Task: estimate the HSE06 result for stannite-type CuZn$_{2}$InSe$_{4}$.
Answer: atomic volume 24.0 Å^3/atom

Q: What does HSE06 give for Ca$_{7}$MgV$_{4}$O$_{12}$ in P3m1?
A: The calculated band gap E$_{g}$ is 3.09 eV.

Task: estimate the HSEsol result for Cs16Ag7Bi8RhCl48 in Fm-3m.
Answer: atomic volume 30.6 Å^3/atom

Q: What does r2SCAN give for the Sc$_{4}$Al$_{2}$N$_{3}$ (01$\bar{1}$3) surface in P$\bar{3}$m1?
A: The E$_{vac}$ − E$_{F}$ is 2.74 eV.

Task: estimate the r²SCAN+rVV10 result for ScInS$_{2}$ in R$\bar{3}$m.
Answer: atomic volume 22.3 Å^3/atom

Task: estimate the r²SCAN+rVV10 result for Ca$_{3}$La$_{2}$Ni$_{7}$ in R3m (remark: the magnetic order is undecided).
Answer: net magnetic moment μ 0.08 Bohr magnetons per atom

Task: estimate the r²SCAN+rVV10 result for the (010) surface of SiC2H4F4 in P-1.
Answer: surface energy per unit area 0.09 J m-2

Q: What does r2SCAN give for a neutral missing strontium atom in SrCe$_{2}$O$_{4}$ in R$\bar{3}$m?
A: The M$_{tot}$(with vacancy) − M$_{tot}$(pristine) is 0.52 μB.

Task: estimate the r²SCAN+rVV10 result for ordered Cs$_{0.5}$Li$_{0.5}$GaTeSe in C2/m.
Answer: net magnetic moment μ 0.00 Bohr magnetons per atom

Task: estimate the r2SCAN result for Ti$_{3}$Hg$_{2}$C$_{2}$ in R$\bar{3}$m.
Answer: B$_{0}$ 135 GPa

Q: What does r2SCAN give for Ta$_{49}$Si$_{15}$ in P1?
A: The atomic volume is 16.9 Å^3/atom.

Task: estimate the r²SCAN+U result for BeB2O4 in Cc.
Answer: crystal density 3.15 g/cc and energy relative to competing phases 21 meV atom⁻¹